Relaxed structures from a DFT study of Ag at the coincidence interface of Mo(110) with Si-terminated 3C-SiC(111)

They can include metastable forms and reference structures, such as a clean host or a free molecule. Learned potentials proposed many of the starting structures, and made any amorphous part.

A periodic cell (AgC40Mo69Si40), relaxed in r2SCAN with the first 32 atoms held:
150
Lattice="-2.7286 7.7175 0 -10.9142 0 0 0.1092 -0.5503 23.1472" pbc="T T T"
Si -10.949 0.038 20.033
Si -5.492 0.038 20.033
Si -10.917 6.227 20.016
Si -5.46 6.227 20.016
Si -8.182 1.572 20.094
Si -2.725 1.572 20.094
Si -10.912 3.148 20.081
Si -5.455 3.148 20.081
Si -8.202 4.701 20.083
Si -2.745 4.701 20.083
C -7.278 0.025 20.551
C -1.821 0.025 20.551
C -10.006 4.699 20.576
C -4.549 4.699 20.576
C -12.711 6.24 20.667
C -7.254 6.24 20.667
C -10.028 1.592 20.796
C -4.571 1.592 20.796
C -7.26 3.145 20.77
C -1.803 3.145 20.77
Mo -10.318 -0.107 22.623
Mo -4.861 -0.107 22.623
Mo -8.581 2.448 22.64
Mo -3.124 2.448 22.64
Mo -12.339 5.031 22.587
Mo -6.882 5.031 22.587
Mo -7.63 -0.115 22.688
Mo -2.173 -0.115 22.688
Mo -11.343 2.441 22.689
Mo -5.886 2.441 22.689
Mo -9.587 5.02 22.696
Mo -4.13 5.02 22.696
Mo -9.603 1.71 1.719
Mo -6.865 1.725 1.681
Mo -4.141 1.71 1.715
Mo -1.407 1.726 1.683
Mo -10.542 4.274 1.671
Mo -7.812 4.295 1.708
Mo -5.087 4.273 1.673
Mo -2.353 4.298 1.715
Mo -11.453 6.845 1.711
Mo -5.993 6.846 1.714
Mo -8.69 6.864 1.72
Mo -3.238 6.863 1.72
Mo -10.526 0.425 3.926
Mo -7.792 0.419 3.931
Mo -5.07 0.427 3.926
Mo -2.338 0.423 3.948
Mo -11.437 2.999 3.92
Mo -8.694 2.999 3.914
Mo -5.963 3.001 3.921
Mo -3.243 2.998 3.917
Mo -12.333 5.559 3.923
Mo -9.612 5.576 3.942
Mo -6.867 5.563 3.917
Mo -4.15 5.583 3.941
Mo -9.641 1.727 6.124
Mo -6.89 1.706 6.137
Mo -1.421 1.718 6.145
Mo -10.494 4.275 6.148
Mo -7.774 4.266 6.147
Mo -5.042 4.276 6.142
Mo -8.662 6.833 6.128
Mo -11.429 6.872 6.136
Mo -5.969 6.856 6.136
Mo -4.168 1.719 6.152
Mo -2.326 4.276 6.151
Mo -3.233 6.854 6.154
Mo -7.864 0.471 8.183
Mo -10.562 0.404 8.426
Mo -5.089 0.388 8.368
Mo -2.42 0.473 8.368
Mo -11.385 2.976 8.42
Mo -8.696 2.98 8.42
Mo -5.912 2.965 8.432
Mo -3.244 3.014 8.414
Mo -12.253 5.486 8.399
Mo -6.791 5.472 8.402
Mo -9.52 5.574 8.374
Mo -4.085 5.626 8.406
Mo -1.626 -0.067 10.63
Ag -7.225 -0.043 10.597
Mo -4.517 1.637 10.63
Mo -9.988 1.671 10.628
Mo -7.354 3.245 10.637
Mo -1.902 3.162 10.623
Mo -4.726 4.639 10.611
Mo -10.258 4.66 10.615
Mo -12.915 6.262 10.635
Mo -7.465 6.288 10.637
Si -8.246 1.591 12.541
Si -2.789 1.592 12.518
Si -11.004 3.144 12.536
Si -5.545 3.138 12.517
Si -8.292 4.707 12.52
Si -2.823 4.697 12.526
Si -5.544 6.239 12.506
Si -10.96 0.067 12.565
Si -5.538 0.07 12.569
Si -10.998 6.245 12.561
C -1.878 0.058 13.149
C -4.61 1.607 13.143
C -1.892 3.144 13.146
C -7.35 3.153 13.14
C -4.628 4.686 13.138
C -7.346 0.067 13.221
C -10.064 1.614 13.151
C -10.085 4.69 13.156
C -12.801 6.233 13.182
C -7.349 6.24 13.158
Si -1.869 0.054 15.042
Si -10.052 1.602 15.048
Si -4.597 1.604 15.04
Si -7.329 3.143 15.036
Si -1.874 3.141 15.04
Si -10.056 4.685 15.047
Si -4.601 4.687 15.034
Si -7.323 6.228 15.045
Si -7.327 0.057 15.084
Si -12.78 6.227 15.061
C -3.677 0.062 15.637
C -0.954 1.598 15.648
C -3.683 3.146 15.648
C -11.864 4.676 15.646
C -6.407 4.679 15.638
C -3.678 6.225 15.647
C -9.141 0.062 15.659
C -6.407 1.606 15.66
C -9.137 3.144 15.652
C -9.128 6.223 15.658
Si -9.122 0.055 17.55
Si -3.662 0.056 17.539
Si -11.85 4.677 17.546
Si -6.393 4.678 17.542
Si -6.398 1.602 17.561
Si -0.944 1.598 17.556
Si -9.126 3.143 17.562
Si -3.67 3.145 17.559
Si -9.12 6.218 17.555
Si -3.668 6.22 17.551
C -10.923 0.055 18.147
C -5.462 0.057 18.145
C -10.94 6.222 18.117
C -5.485 6.223 18.115
C -8.218 1.609 18.179
C -2.761 1.609 18.174
C -10.941 3.127 18.172
C -5.483 3.131 18.174
C -8.189 4.676 18.166
C -2.734 4.678 18.164

A periodic cell (AgC40Mo69Si40), relaxed in r2SCAN with the first 32 atoms held:
150
Lattice="-2.7286 7.7175 0 -10.9142 0 0 0.1092 -0.5503 23.1472" pbc="T T T"
Si -10.949 0.038 20.033
Si -5.492 0.038 20.033
Si -10.917 6.227 20.016
Si -5.46 6.227 20.016
Si -8.182 1.572 20.094
Si -2.725 1.572 20.094
Si -10.912 3.148 20.081
Si -5.455 3.148 20.081
Si -8.202 4.701 20.083
Si -2.745 4.701 20.083
C -7.278 0.025 20.551
C -1.821 0.025 20.551
C -10.006 4.699 20.576
C -4.549 4.699 20.576
C -12.711 6.24 20.667
C -7.254 6.24 20.667
C -10.028 1.592 20.796
C -4.571 1.592 20.796
C -7.26 3.145 20.77
C -1.803 3.145 20.77
Mo -10.318 -0.107 22.623
Mo -4.861 -0.107 22.623
Mo -8.581 2.448 22.64
Mo -3.124 2.448 22.64
Mo -12.339 5.031 22.587
Mo -6.882 5.031 22.587
Mo -7.63 -0.115 22.688
Mo -2.173 -0.115 22.688
Mo -11.343 2.441 22.689
Mo -5.886 2.441 22.689
Mo -9.587 5.02 22.696
Mo -4.13 5.02 22.696
Mo -9.61 1.718 1.721
Mo -6.872 1.73 1.68
Mo -4.153 1.715 1.718
Mo -1.417 1.73 1.684
Mo -10.557 4.282 1.669
Mo -7.821 4.301 1.709
Mo -5.096 4.282 1.672
Mo -2.362 4.3 1.709
Mo -11.463 6.852 1.715
Mo -8.702 6.87 1.722
Mo -6.004 6.853 1.712
Mo -3.242 6.873 1.723
Mo -10.551 0.437 3.924
Mo -7.817 0.436 3.936
Mo -5.086 0.442 3.928
Mo -2.356 0.438 3.949
Mo -11.449 3.011 3.928
Mo -8.727 3.009 3.907
Mo -5.996 3.008 3.924
Mo -3.254 3.01 3.91
Mo -12.348 5.578 3.93
Mo -9.628 5.591 3.943
Mo -6.892 5.579 3.918
Mo -4.172 5.592 3.939
Mo -9.645 1.739 6.143
Mo -6.918 1.741 6.138
Mo -1.452 1.734 6.145
Mo -10.517 4.294 6.147
Mo -5.05 4.286 6.118
Mo -2.355 4.29 6.15
Mo -11.466 6.886 6.134
Mo -8.743 6.888 6.135
Mo -6.005 6.87 6.142
Mo -4.194 1.733 6.154
Mo -7.801 4.299 6.152
Mo -3.263 6.87 6.153
Mo -6.837 5.495 8.218
Mo -10.612 0.425 8.417
Mo -7.916 0.5 8.384
Mo -5.18 0.459 8.387
Mo -2.455 0.511 8.389
Mo -11.407 3.002 8.41
Mo -8.742 3.024 8.434
Mo -5.956 3.025 8.403
Mo -3.27 3.035 8.405
Mo -12.301 5.513 8.375
Mo -9.589 5.645 8.371
Mo -4.121 5.643 8.408
Mo -7.085 -0.06 10.633
Mo -9.932 1.599 10.624
Mo -4.508 1.626 10.62
Mo -7.35 3.157 10.641
Mo -1.862 3.159 10.62
Mo -10.178 4.588 10.605
Mo -4.696 4.584 10.612
Mo -12.918 6.275 10.63
Ag -7.219 6.371 10.594
Mo -1.64 -0.103 10.652
Si -8.206 1.564 12.524
Si -2.761 1.569 12.514
Si -10.964 3.113 12.522
Si -5.516 3.113 12.531
Si -8.235 4.683 12.524
Si -2.793 4.669 12.513
Si -10.954 6.211 12.506
Si -10.939 0.041 12.572
Si -5.476 0.023 12.584
Si -5.515 6.191 12.565
C -10.029 1.58 13.142
C -4.573 1.577 13.147
C -7.315 3.117 13.149
C -1.855 3.118 13.138
C -10.046 4.661 13.14
C -7.302 0.031 13.159
C -1.852 0.03 13.156
C -4.589 4.651 13.155
C -12.762 6.205 13.158
C -7.31 6.198 13.231
Si -7.303 0.033 15.049
Si -1.849 0.037 15.048
Si -10.029 1.585 15.041
Si -4.573 1.584 15.045
Si -7.308 3.123 15.041
Si -1.85 3.123 15.034
Si -10.035 4.668 15.037
Si -4.578 4.663 15.047
Si -12.755 6.206 15.044
Si -7.302 6.205 15.089
C -9.114 0.044 15.639
C -6.39 1.58 15.649
C -0.932 1.582 15.645
C -9.119 3.128 15.649
C -11.844 4.659 15.639
C -3.654 6.209 15.644
C -3.654 0.048 15.654
C -3.659 3.126 15.651
C -6.383 4.652 15.659
C -9.119 6.207 15.66
Si -9.107 0.045 17.54
Si -3.648 0.048 17.548
Si -11.839 4.667 17.542
Si -3.653 6.21 17.549
Si -6.388 1.587 17.557
Si -0.931 1.589 17.555
Si -9.115 3.134 17.56
Si -3.656 3.133 17.562
Si -6.379 4.663 17.551
Si -9.116 6.209 17.557
C -10.91 0.048 18.143
C -5.453 0.046 18.146
C -10.934 6.213 18.117
C -5.472 6.213 18.117
C -8.208 1.6 18.174
C -2.748 1.601 18.178
C -10.931 3.119 18.171
C -5.472 3.116 18.175
C -8.181 4.668 18.166
C -2.723 4.669 18.163

A periodic cell (AgC40Mo69Si40), relaxed in r2SCAN with the first 32 atoms held:
150
Lattice="-2.7286 7.7175 0 -10.9142 0 0 0.1092 -0.5503 23.1472" pbc="T T T"
Si -10.949 0.038 20.033
Si -5.492 0.038 20.033
Si -10.917 6.227 20.016
Si -5.46 6.227 20.016
Si -8.182 1.572 20.094
Si -2.725 1.572 20.094
Si -10.912 3.148 20.081
Si -5.455 3.148 20.081
Si -8.202 4.701 20.083
Si -2.745 4.701 20.083
C -7.278 0.025 20.551
C -1.821 0.025 20.551
C -10.006 4.699 20.576
C -4.549 4.699 20.576
C -12.711 6.24 20.667
C -7.254 6.24 20.667
C -10.028 1.592 20.796
C -4.571 1.592 20.796
C -7.26 3.145 20.77
C -1.803 3.145 20.77
Mo -10.318 -0.107 22.623
Mo -4.861 -0.107 22.623
Mo -8.581 2.448 22.64
Mo -3.124 2.448 22.64
Mo -12.339 5.031 22.587
Mo -6.882 5.031 22.587
Mo -7.63 -0.115 22.688
Mo -2.173 -0.115 22.688
Mo -11.343 2.441 22.689
Mo -5.886 2.441 22.689
Mo -9.587 5.02 22.696
Mo -4.13 5.02 22.696
Mo -9.609 1.71 1.716
Mo -6.87 1.727 1.68
Mo -4.15 1.711 1.718
Mo -1.416 1.728 1.68
Mo -10.55 4.277 1.671
Mo -7.816 4.297 1.708
Mo -5.092 4.277 1.671
Mo -2.358 4.297 1.709
Mo -11.457 6.847 1.711
Mo -6.002 6.848 1.71
Mo -8.698 6.866 1.723
Mo -3.242 6.866 1.726
Mo -10.541 0.429 3.918
Mo -7.813 0.429 3.943
Mo -5.079 0.431 3.918
Mo -2.347 0.427 3.942
Mo -11.443 3 3.926
Mo -8.71 3.005 3.91
Mo -5.986 3.003 3.922
Mo -3.252 3.009 3.915
Mo -12.343 5.573 3.925
Mo -9.621 5.587 3.932
Mo -6.877 5.569 3.929
Mo -4.163 5.59 3.936
Mo -9.64 1.732 6.15
Mo -6.886 1.726 6.134
Mo -4.176 1.722 6.137
Mo -1.44 1.724 6.14
Mo -10.519 4.288 6.127
Mo -7.815 4.283 6.142
Mo -5.055 4.274 6.15
Mo -11.45 6.868 6.132
Mo -8.71 6.861 6.133
Mo -5.994 6.87 6.139
Mo -2.346 4.282 6.151
Mo -3.253 6.859 6.151
Mo -7.914 0.466 8.336
Mo -8.76 3.008 8.323
Mo -5.928 2.997 8.322
Mo -6.81 5.53 8.349
Mo -10.616 0.399 8.44
Mo -5.155 0.427 8.419
Mo -2.438 0.493 8.374
Mo -11.396 2.998 8.393
Mo -3.276 3.016 8.397
Mo -12.277 5.497 8.386
Mo -9.543 5.625 8.391
Mo -4.096 5.649 8.424
Mo -7.15 -0.053 10.618
Mo -1.659 -0.059 10.64
Mo -9.933 1.597 10.617
Mo -4.469 1.626 10.619
Ag -7.358 3.227 10.591
Mo -1.867 3.156 10.607
Mo -10.199 4.611 10.6
Mo -4.707 4.596 10.611
Mo -12.918 6.233 10.64
Mo -7.489 6.279 10.623
Si -5.501 0.051 12.545
Si -8.219 1.594 12.549
Si -2.766 1.578 12.527
Si -10.975 3.118 12.522
Si -2.806 4.67 12.518
Si -10.971 6.221 12.515
Si -5.52 6.21 12.505
Si -10.947 0.046 12.557
Si -5.54 3.122 12.556
Si -8.252 4.666 12.553
C -10.042 1.587 13.149
C -4.587 1.587 13.144
C -1.864 3.125 13.143
C -10.06 4.665 13.143
C -4.605 4.665 13.147
C -7.316 0.043 13.161
C -1.861 0.036 13.15
C -7.33 3.126 13.226
C -12.775 6.209 13.16
C -7.321 6.216 13.156
Si -7.309 0.041 15.049
Si -1.854 0.039 15.041
Si -10.039 1.589 15.046
Si -4.583 1.588 15.044
Si -1.858 3.128 15.038
Si -10.043 4.67 15.041
Si -4.587 4.673 15.041
Si -12.762 6.212 15.045
Si -7.305 6.213 15.046
Si -7.317 3.128 15.087
C -9.12 0.048 15.641
C -3.662 0.049 15.64
C -0.942 1.585 15.647
C -3.669 3.132 15.648
C -11.851 4.664 15.642
C -9.117 6.212 15.644
C -3.66 6.214 15.643
C -6.393 1.58 15.666
C -9.135 3.132 15.668
C -6.39 4.671 15.657
Si -9.111 0.047 17.541
Si -3.653 0.047 17.541
Si -11.844 4.67 17.543
Si -9.114 6.211 17.549
Si -3.657 6.213 17.548
Si -6.39 1.586 17.565
Si -0.937 1.59 17.556
Si -9.125 3.136 17.569
Si -3.662 3.137 17.56
Si -6.383 4.674 17.55
C -10.913 0.05 18.143
C -5.454 0.046 18.147
C -10.933 6.215 18.115
C -5.474 6.219 18.118
C -8.212 1.601 18.178
C -2.755 1.602 18.174
C -10.939 3.121 18.176
C -5.477 3.121 18.174
C -8.184 4.671 18.167
C -2.727 4.672 18.163

A periodic cell (AgC40Mo69Si40), relaxed in r2SCAN with the first 32 atoms held:
150
Lattice="-2.7286 7.7175 0 -10.9142 0 0 0.1092 -0.5503 23.1472" pbc="T T T"
Si -10.949 0.038 20.033
Si -5.492 0.038 20.033
Si -10.917 6.227 20.016
Si -5.46 6.227 20.016
Si -8.182 1.572 20.094
Si -2.725 1.572 20.094
Si -10.912 3.148 20.081
Si -5.455 3.148 20.081
Si -8.202 4.701 20.083
Si -2.745 4.701 20.083
C -7.278 0.025 20.551
C -1.821 0.025 20.551
C -10.006 4.699 20.576
C -4.549 4.699 20.576
C -12.711 6.24 20.667
C -7.254 6.24 20.667
C -10.028 1.592 20.796
C -4.571 1.592 20.796
C -7.26 3.145 20.77
C -1.803 3.145 20.77
Mo -10.318 -0.107 22.623
Mo -4.861 -0.107 22.623
Mo -8.581 2.448 22.64
Mo -3.124 2.448 22.64
Mo -12.339 5.031 22.587
Mo -6.882 5.031 22.587
Mo -7.63 -0.115 22.688
Mo -2.173 -0.115 22.688
Mo -11.343 2.441 22.689
Mo -5.886 2.441 22.689
Mo -9.587 5.02 22.696
Mo -4.13 5.02 22.696
Mo -9.617 1.702 1.721
Mo -6.88 1.719 1.681
Mo -4.159 1.703 1.718
Mo -1.424 1.721 1.681
Mo -10.559 4.271 1.672
Mo -7.824 4.287 1.71
Mo -5.101 4.269 1.671
Mo -2.367 4.287 1.71
Mo -11.468 6.837 1.709
Mo -6.011 6.84 1.712
Mo -8.707 6.857 1.722
Mo -3.25 6.858 1.721
Mo -10.554 0.418 3.916
Mo -7.822 0.408 3.941
Mo -5.103 0.416 3.92
Mo -2.36 0.408 3.947
Mo -11.455 2.986 3.921
Mo -8.726 2.987 3.912
Mo -6.001 2.987 3.931
Mo -3.27 2.987 3.915
Mo -12.363 5.558 3.931
Mo -9.638 5.57 3.938
Mo -6.902 5.555 3.922
Mo -4.181 5.567 3.937
Mo -9.666 1.698 6.145
Mo -6.928 1.694 6.136
Mo -4.202 1.699 6.146
Mo -1.47 1.7 6.141
Mo -2.359 4.245 6.138
Mo -10.54 4.254 6.145
Mo -7.833 4.255 6.147
Mo -5.076 4.261 6.143
Mo -11.475 6.843 6.138
Mo -8.733 6.833 6.146
Mo -6.034 6.85 6.125
Mo -3.278 6.829 6.153
Mo -6.881 5.456 8.336
Mo -4.106 5.656 8.286
Mo -10.622 0.414 8.408
Mo -7.952 0.41 8.39
Mo -5.181 0.367 8.421
Mo -2.463 0.436 8.382
Mo -6.027 2.891 8.368
Mo -11.433 2.957 8.409
Mo -8.763 2.963 8.412
Mo -3.308 2.965 8.393
Mo -12.336 5.454 8.387
Mo -9.604 5.588 8.402
Ag -4.859 4.507 10.472
Mo -7.096 -0.083 10.64
Mo -4.498 1.612 10.616
Mo -9.962 1.65 10.624
Mo -7.394 3.148 10.622
Mo -1.934 3.251 10.615
Mo -10.215 4.606 10.605
Mo -12.851 6.325 10.644
Mo -7.422 6.297 10.609
Mo -1.632 -0.044 10.656
Si -8.205 1.592 12.518
Si -2.756 1.606 12.514
Si -10.979 3.142 12.536
Si -8.245 4.692 12.503
Si -2.809 4.715 12.542
Si -10.96 6.231 12.529
Si -5.468 6.214 12.527
Si -10.935 0.069 12.579
Si -5.467 0.063 12.551
Si -5.487 3.166 12.55
C -10.026 1.611 13.145
C -4.569 1.611 13.14
C -7.302 3.147 13.139
C -1.859 3.155 13.148
C -10.046 4.682 13.143
C -7.293 6.224 13.146
C -7.295 0.055 13.15
C -1.846 0.068 13.158
C -4.576 4.696 13.229
C -12.757 6.24 13.177
Si -7.298 0.054 15.041
Si -1.844 0.055 15.047
Si -10.027 1.605 15.044
Si -4.57 1.603 15.042
Si -7.305 3.143 15.036
Si -1.853 3.142 15.043
Si -10.033 4.685 15.037
Si -7.293 6.221 15.04
Si -4.572 4.689 15.086
Si -12.753 6.229 15.057
C -9.108 0.065 15.642
C -3.655 0.059 15.638
C -6.387 1.599 15.645
C -0.93 1.6 15.648
C -9.116 3.146 15.649
C -11.842 4.677 15.643
C -9.107 6.225 15.639
C -3.657 3.138 15.668
C -6.391 4.676 15.656
C -3.647 6.236 15.667
Si -9.103 0.057 17.541
Si -3.648 0.053 17.54
Si -11.837 4.678 17.544
Si -6.385 4.677 17.549
Si -9.109 6.22 17.546
Si -6.386 1.598 17.554
Si -0.929 1.599 17.557
Si -9.113 3.145 17.56
Si -3.654 3.14 17.568
Si -3.649 6.226 17.559
C -10.905 0.06 18.149
C -5.452 0.056 18.143
C -10.928 6.223 18.114
C -5.472 6.222 18.117
C -8.205 1.61 18.175
C -2.748 1.605 18.178
C -10.929 3.128 18.172
C -5.473 3.127 18.174
C -8.182 4.678 18.167
C -2.721 4.678 18.167

A periodic cell (AgC40Mo69Si40), relaxed in r2SCAN with the first 32 atoms held:
150
Lattice="-2.7286 7.7175 0 -10.9142 0 0 0.1092 -0.5503 23.1472" pbc="T T T"
Si -10.949 0.038 20.033
Si -5.492 0.038 20.033
Si -10.917 6.227 20.016
Si -5.46 6.227 20.016
Si -8.182 1.572 20.094
Si -2.725 1.572 20.094
Si -10.912 3.148 20.081
Si -5.455 3.148 20.081
Si -8.202 4.701 20.083
Si -2.745 4.701 20.083
C -7.278 0.025 20.551
C -1.821 0.025 20.551
C -10.006 4.699 20.576
C -4.549 4.699 20.576
C -12.711 6.24 20.667
C -7.254 6.24 20.667
C -10.028 1.592 20.796
C -4.571 1.592 20.796
C -7.26 3.145 20.77
C -1.803 3.145 20.77
Mo -10.318 -0.107 22.623
Mo -4.861 -0.107 22.623
Mo -8.581 2.448 22.64
Mo -3.124 2.448 22.64
Mo -12.339 5.031 22.587
Mo -6.882 5.031 22.587
Mo -7.63 -0.115 22.688
Mo -2.173 -0.115 22.688
Mo -11.343 2.441 22.689
Mo -5.886 2.441 22.689
Mo -9.587 5.02 22.696
Mo -4.13 5.02 22.696
Mo -9.603 1.716 1.719
Mo -6.866 1.732 1.681
Mo -4.145 1.718 1.716
Mo -1.41 1.734 1.681
Mo -10.544 4.284 1.671
Mo -7.811 4.302 1.708
Mo -5.089 4.282 1.671
Mo -2.352 4.304 1.708
Mo -11.452 6.854 1.713
Mo -8.693 6.872 1.72
Mo -5.996 6.853 1.714
Mo -3.236 6.87 1.723
Mo -10.527 0.442 3.923
Mo -7.791 0.433 3.946
Mo -5.072 0.443 3.923
Mo -2.336 0.436 3.938
Mo -11.435 3.013 3.923
Mo -8.703 3.015 3.909
Mo -5.978 3.015 3.924
Mo -3.245 3.014 3.916
Mo -12.33 5.582 3.924
Mo -9.613 5.591 3.933
Mo -6.878 5.581 3.928
Mo -4.147 5.595 3.934
Mo -9.624 1.745 6.147
Mo -4.168 1.739 6.137
Mo -1.418 1.743 6.132
Mo -6.893 1.751 6.134
Mo -10.492 4.303 6.139
Mo -5.045 4.298 6.139
Mo -2.323 4.304 6.143
Mo -11.432 6.887 6.141
Mo -8.695 6.878 6.147
Mo -5.958 6.878 6.123
Mo -3.234 6.876 6.149
Mo -7.785 4.298 6.155
Mo -5.133 0.377 8.295
Mo -2.385 0.514 8.33
Mo -10.565 0.438 8.424
Mo -7.848 0.52 8.373
Mo -11.38 3.024 8.413
Mo -8.712 3.029 8.405
Mo -5.924 3.035 8.38
Mo -3.205 3.085 8.358
Mo -6.806 5.533 8.376
Mo -12.248 5.55 8.386
Mo -9.56 5.623 8.409
Mo -4.073 5.659 8.408
Ag -4.394 1.637 10.488
Mo -1.703 -0.104 10.618
Mo -9.93 1.614 10.624
Mo -7.333 3.142 10.626
Mo -1.862 3.139 10.628
Mo -10.198 4.573 10.602
Mo -4.758 4.595 10.605
Mo -12.981 6.275 10.636
Mo -7.534 6.269 10.644
Mo -7.135 -0.168 10.658
Si -8.228 1.564 12.523
Si -2.819 1.571 12.544
Si -11.001 3.103 12.525
Si -5.529 3.085 12.546
Si -8.277 4.665 12.527
Si -2.829 4.66 12.505
Si -10.998 6.199 12.53
Si -5.54 6.205 12.511
Si -0.064 0.048 12.556
Si -5.506 0.064 12.599
C -10.056 1.577 13.14
C -1.893 3.116 13.145
C -10.084 4.648 13.143
C -4.626 4.651 13.138
C -12.803 6.202 13.149
C -7.337 0.023 13.166
C -1.886 0.033 13.156
C -4.612 1.58 13.241
C -7.34 3.117 13.153
C -7.338 6.205 13.163
Si -1.871 0.033 15.047
Si -10.052 1.582 15.039
Si -7.329 3.12 15.045
Si -1.875 3.123 15.039
Si -10.057 4.662 15.039
Si -4.598 4.663 15.035
Si -12.78 6.205 15.04
Si -7.326 0.033 15.053
Si -4.598 1.583 15.098
Si -7.317 6.205 15.051
C -9.137 0.041 15.639
C -0.953 1.58 15.645
C -11.864 4.66 15.639
C -6.405 4.657 15.643
C -9.13 6.204 15.645
C -3.674 6.206 15.641
C -3.673 0.035 15.662
C -6.421 1.578 15.672
C -9.14 3.124 15.651
C -3.678 3.134 15.669
Si -9.121 0.043 17.54
Si -11.85 4.668 17.542
Si -6.392 4.665 17.544
Si -9.122 6.207 17.55
Si -3.665 6.208 17.548
Si -3.659 0.039 17.55
Si -6.407 1.586 17.567
Si -0.944 1.587 17.555
Si -9.128 3.132 17.561
Si -3.667 3.138 17.569
C -10.922 0.046 18.143
C -5.463 0.045 18.147
C -10.94 6.213 18.114
C -5.481 6.209 18.12
C -8.223 1.598 18.18
C -2.76 1.599 18.178
C -10.942 3.119 18.171
C -5.485 3.117 18.176
C -8.19 4.667 18.164
C -2.731 4.671 18.168

A periodic cell (AgC40Mo70Si40), relaxed in r2SCAN with the first 32 atoms held:
151
Lattice="-2.7286 7.7175 0 -10.9142 0 0 0.1092 -0.5503 23.1472" pbc="T T T"
Si -10.949 0.038 20.033
Si -5.492 0.038 20.033
Si -10.917 6.227 20.016
Si -5.46 6.227 20.016
Si -8.182 1.572 20.094
Si -2.725 1.572 20.094
Si -10.912 3.148 20.081
Si -5.455 3.148 20.081
Si -8.202 4.701 20.083
Si -2.745 4.701 20.083
C -7.278 0.025 20.551
C -1.821 0.025 20.551
C -10.006 4.699 20.576
C -4.549 4.699 20.576
C -12.711 6.24 20.667
C -7.254 6.24 20.667
C -10.028 1.592 20.796
C -4.571 1.592 20.796
C -7.26 3.145 20.77
C -1.803 3.145 20.77
Mo -10.318 -0.107 22.623
Mo -4.861 -0.107 22.623
Mo -8.581 2.448 22.64
Mo -3.124 2.448 22.64
Mo -12.339 5.031 22.587
Mo -6.882 5.031 22.587
Mo -7.63 -0.115 22.688
Mo -2.173 -0.115 22.688
Mo -11.343 2.441 22.689
Mo -5.886 2.441 22.689
Mo -9.587 5.02 22.696
Mo -4.13 5.02 22.696
Mo -9.624 1.719 1.697
Mo -6.885 1.739 1.662
Mo -4.166 1.721 1.695
Mo -1.428 1.736 1.663
Mo -10.565 4.285 1.653
Mo -7.83 4.305 1.686
Mo -5.108 4.289 1.653
Mo -2.374 4.303 1.692
Mo -11.477 6.855 1.689
Mo -8.713 6.876 1.697
Mo -6.016 6.857 1.689
Mo -3.255 6.877 1.703
Mo -10.568 0.441 3.885
Mo -7.843 0.445 3.893
Mo -5.11 0.458 3.883
Mo -2.377 0.453 3.902
Mo -11.474 3.016 3.892
Mo -8.745 3.019 3.877
Mo -6.013 3.023 3.88
Mo -3.283 3.029 3.88
Mo -12.371 5.588 3.892
Mo -9.654 5.603 3.886
Mo -6.919 5.592 3.878
Mo -4.197 5.605 3.905
Mo -9.682 1.727 6.092
Mo -1.482 1.74 6.092
Mo -6.954 1.752 6.085
Mo -4.236 1.766 6.103
Mo -10.565 4.296 6.083
Mo -7.857 4.304 6.072
Mo -5.106 4.329 6.094
Mo -2.397 4.306 6.096
Mo -11.486 6.887 6.086
Mo -8.781 6.901 6.076
Mo -6.034 6.911 6.066
Mo -3.298 6.879 6.101
Mo -6.915 5.665 8.155
Mo -7.917 0.47 8.319
Mo -5.212 0.524 8.292
Mo -2.474 0.5 8.316
Mo -11.481 2.964 8.322
Mo -8.826 3 8.263
Mo -6.036 3.126 8.301
Mo -3.338 3.054 8.328
Mo -12.377 5.517 8.294
Mo -9.666 5.603 8.274
Mo -10.595 0.416 8.373
Mo -4.175 5.677 8.398
Mo -6.957 1.983 10.351
Ag -7.935 4.496 10.355
Mo -6.487 6.755 10.365
Mo -10.655 4.56 10.49
Mo -9.563 7.182 10.542
Mo -1.465 0.204 10.584
Mo -9.878 1.635 10.583
Mo -4.377 1.619 10.554
Mo -1.943 3.095 10.579
Mo -4.775 4.572 10.599
Mo -12.882 6.221 10.593
Si -2.763 4.642 12.529
Si -10.879 0.016 12.597
Si -5.398 -0.017 12.56
Si -8.145 1.556 12.568
Si -2.709 1.556 12.589
Si -10.938 3.084 12.567
Si -5.519 3.069 12.554
Si -10.941 6.144 12.563
Si -5.462 6.207 12.604
Si -8.182 4.656 12.668
C -7.258 -0.023 13.145
C -1.785 0.022 13.211
C -9.975 1.558 13.165
C -4.538 1.554 13.182
C -1.824 3.106 13.198
C -10.009 4.621 13.211
C -4.56 4.632 13.156
C -12.737 6.178 13.194
C -7.282 3.1 13.262
C -7.259 6.189 13.273
Si -7.264 -0.004 15.054
Si -1.807 0.029 15.089
Si -9.994 1.571 15.066
Si -4.545 1.563 15.074
Si -7.275 3.1 15.115
Si -1.828 3.113 15.077
Si -10.014 4.64 15.093
Si -4.554 4.648 15.059
Si -12.733 6.189 15.075
Si -7.263 6.197 15.124
C -9.082 0.025 15.65
C -3.619 0.039 15.686
C -6.361 1.545 15.68
C -0.898 1.575 15.677
C -9.095 3.106 15.698
C -3.641 3.114 15.675
C -11.825 4.647 15.679
C -6.351 4.643 15.694
C -9.087 6.185 15.688
C -3.629 6.191 15.669
Si -9.089 0.035 17.549
Si -3.629 0.041 17.567
Si -6.371 1.567 17.574
Si -0.912 1.583 17.573
Si -9.102 3.122 17.587
Si -3.645 3.126 17.576
Si -11.827 4.66 17.565
Si -6.36 4.657 17.572
Si -9.097 6.198 17.574
Si -3.638 6.2 17.564
C -10.919 6.206 18.128
C -5.456 6.208 18.132
C -10.895 0.039 18.151
C -5.436 0.035 18.161
C -8.194 1.588 18.188
C -2.734 1.597 18.189
C -10.919 3.113 18.189
C -5.461 3.104 18.186
C -8.165 4.659 18.181
C -2.712 4.661 18.178
